Computed values

Task: estimate the TASK result for a Si vacancy near the interface of SiO2 on Si(001) under 1.5% biaxial tension (2.1 Å into the Si from interface 1, Si coordination 4) (remark: one site in one model; the defect moves or rebonds away from this site; includes a wider rearrangement of the stack; its rebonding leaves an atom further out short of a bond; the same calculation in HSE06 missed its lab check).
Answer: transition level above valence band of Si (0/-1) 0.28 eV

Task: estimate the HISS result for oxygen vacancy near the interface of silicon (001) with HfSiO₄ (depth 2.9 Å in a-HfSiO₄ from interface 2, the lower face of Si(001), with 3 Hf nearest neighbours) (remark: one site in one model; includes a wider rearrangement of the stack; not converged with the cell's size; a lower structure may be missing; the same calculation in HSE06 missed its lab check).
Answer: transition level above valence band of Si (+2/0) 0.63 eV